DFT results

triclinic CuWO4, Cd_W center, sublattice concentration 1/4 | r2SCAN (remark: not the ground state) | a: 4.666 Å | unit-cell edge length b: 4.947 Å | lattice constant c: 5.942 Å | mean dopant-site bond length (CN = 6): 2.300 Å | volume change per atom: 1.021 %
Hg2NiTeO6 (R-3, rhombohedral), neutral V_O center, vs. pure elements, 40 atoms/cell | BEEF-vdW (remark: not the ground state; doubtful: it includes the strain energy of another functional's geometry) | ΔEf: 1.8 eV
Rh2Ni3 (Immm, orthorhombic), (0 0 1) surface plane, film 6.4 angstroms in thickness | SOGGA | magnetic moment: 0.6 μB per atom
Sc6SiSe5, (010)-cut slab, ~12 Å thick ({110} of the parent cubic lattice), outermost Sc replaced by Fe | PBEsol | average nearest-neighbor distance: 2.494 Å | thickness t measured between outermost atomic centres: 9.671 Å | first-neighbor distance from a substitutional site to the film's host atoms: 2.231 Å